First-principles data

crystal; symmetry; system; functional; remark; electron effective mass m* [m_0]
cubic In2S4Zn; Fd-3m; -; PBE; -; 0.11
ordered AlP0.5As0.5; P3m1; (11-20) plane strained biaxially by +1.2%; r2SCAN; doubtful; 0.33